{"compound": "hexafluoroacetylacetone (enol) adsorbed on bare TiN(100)", "system": "non-dissociative adsorption, θ = 0.86 nm⁻²", "method": "vdW-DF2", "remark": "at best metastable, as a reacted form is lower in r2SCAN+rVV10", "shortest bond from adsorbate O to surface Ti [Å]": 1.99}